Simulation summary

Zr2Sn3PtSe6Te6 (space group Cm) was studied in r2SCAN+D3(BJ), where its volume equals 27.7 Å³/atom.

Within DFT (r2SCAN), a neutral gold vacancy defect (Vac$_\text{Au}$) (site 1 of 4) in trigonal Au$_{4}$Ag$_{5}$InSn$_{2}$ (space group P3m1, no. 156) (48-atom supercell) is found to have a mean radial displacement of the defect's first coordination shell (positive outward) of -0.056 Å and a displacement d$_{max}$ of the most displaced host atom of 0.127 Å.

The (100) surface plane of orthorhombic AgInSe$_{2}$ (thickness t = 11.0 Å) was studied in optB88-vdW, where its computed smallest direct gap equals 0.801 eV. Measurements on bulk AgInSe2 (chalcopyrite, I-42d) find a band gap of 1.24 eV (300 K).

VSe (space group Cmcm) was studied in DFT (PBEsol), where its largest atomic spin magnetic moment equals 2.068 μ_B.

A neutral O interstitial in Rh3Zn (space group I4/mmm) (32-atom cell) was studied in DFT (PBEsol), where its average DOS within approximately ±0.4 eV of the Fermi level equals 0.897 states/eV per atom.

monoclinic Hf$_{2}$Ti$_{2}$CrN$_{4}$ (space group Cm, no. 8) was studied in hybrid DFT (HSE06), where its average DOS within approximately ±0.4 eV of the Fermi level equals 0.303 states/eV per atom, its spin polarization near the Fermi level equals -17.78 % and its largest atomic spin magnetic moment equals 2.557 μ_B.

Zinc substituting for cobalt (Zn$_\text{Co}$) (4-fold site) in tetragonal YCo$_{2}$P$_{2}$ (space group P4/nmm, no. 129) (sublattice concentration 1/16) was studied in MACE-MPA-0 (machine-learned potential), where its substitution energy E$_{sub}$ equals 1.44 eV.

Within hybrid DFT (HSE06), a neutral Ta-on-Nb antisite in TaNbO5 (space group C2) (28-atom cell, from the pure elements) (remark: doubtful: it includes the strain energy of another functional's geometry) is found to have an energy of formation of -0.54 eV.